Simulation summary

Calculations on orthorhombic LaZr$_{2}$Sn (Cmcm) with DFT-HSE06 (remark: doubtful: it includes the strain energy of another functional's geometry) yield an energy of formation of -0.5 eV per atom. Calculations on monoclinic Mg$_{3}$Au$_{2}$Zn$_{4}$ (C2/m) with PET-MAD-S 1.6 (machine-learned potential) yield an energy of formation of -0.3 eV per atom. With DFT-HSE06, we obtain for monoclinic Ca$_{4}$LaY$_{3}$Ir$_{4}$Zn$_{4}$ (C2) an energy of formation of -0.5 eV per atom. Calculations on rhombohedral In$_{5}$AlAs$_{6}$ (R3) with DFT-r2SCAN yield an energy of formation of -0.4 eV per atom. With DFT-HSE06, we obtain for ordered CuTe₀.₂₅Se₀.₂₅S₀.₅ (#1) (remark: doubtful: it includes the strain energy of another functional's geometry) an energy of formation of -0.1 eV per atom. With DFT-r2SCAN, we obtain for monoclinic Cu$_{3}$AgGa$_{2}$Al$_{2}$Te$_{8}$ (C2) an energy of formation of -0.4 eV per atom. Calculations on tetragonal TaNb$_{5}$W$_{4}$Mo$_{2}$ (I4mm) with MACE-MPA-0 (machine-learned potential) yield an energy of formation of -0.1 eV per atom. Calculations on hexagonal SrPt$_{2}$Si (P6$_{2}$22) with DFT-HSE06 (remark: doubtful: it includes the strain energy of another functional's geometry) yield an energy of formation of -1.1 eV per atom.